DFT results

an O vacancy near the interface of amorphous ZrO2 on amorphous Al2O3, 3.1 Å into the amorphous ZrO2 from interface 2, at a site bonded to 2 Zr | r²SCAN (remark: one site in one model; shallow levels aren't counted; a lower structure may be missing) | stable charge state at the a-ZrO2 VBM 2 e | stable charge state at the CBM of amorphous ZrO2 0.00 e